Simulation summary

amorphous SiO₂ surface bearing 4.1 OH groups per nm², Co(CO)3(NO) adsorbed, simulation cell cross-section 1.45 nm² / transition-state theory on ωB97M-V//r2SCAN+rVV10 (remark: not checked against measurements; its electronic state is in doubt; one patch of a glass that a learned potential made; the slab has a lower form) / molecular desorption activation energy from the local Arrhenius slope at 250 °C: 0.58 eV / log10 of the rate constant for non-dissociative desorption in s⁻¹ at 150 °C: 10.6 / log10 of the rate constant for non-dissociative desorption in s⁻¹ at 250 °C: 12.0 / log10 of the rate constant for non-dissociative desorption in s⁻¹ at 350 °C: 12.9